RPBE ΔSCF on r²SCAN+rVV10 geometries gives a surface Ni atom (bonded to 4 Si, and to N of the adsorbate; 0.3 Å above the adsorbate-free surface's top heavy atom) beside reacted Ta(NMe2)5 (split into C8H24N4Ta (on Ni and Si) and C2H6N (on Ni and Si)) on bare, unpassivated NiSi(010) (space group No. 62, Pnma setting, b shortest) (surface concentration Γ = 0.44 nm⁻²) (remark: its lab check passed, but had no case like this; the thin slab distorts; the surface is metastable, as it has a lower form; other products may be lower) a core-level Ni 2p3/2 binding-energy shift (relative to the substrate's own line) of -0.88 eV.
PBEsol ΔSCF on r²SCAN+rVV10 geometries predicts that a Ni atom (in HNiS; bonded to S, and to 2 O of the surface) of the adsorbed product of the step O-Ni(C5H5)* + H2S → O-Ni(SH)* + CpH (earlier: NiCp2 binds at O-H and loses Cp as CpH) on α-cristobalite SiO$_2$(101) slab with single (Q3) silanols at a coverage of 4.9 nm⁻² (surface concentration Γ = 0.61 nm⁻²) (remark: not checked against measurements; the product may have lower forms; less sure, as electrons probably drifted into a level that the hole pulls down; about the mean of a spin-split line; functionals disagree widely; less sure for a transition metal in a compound) has a core-level Ni 2p3/2 binding-energy shift (relative to Ni bonded to 4 C in gaseous Ni(CO)4) of -1.39 eV.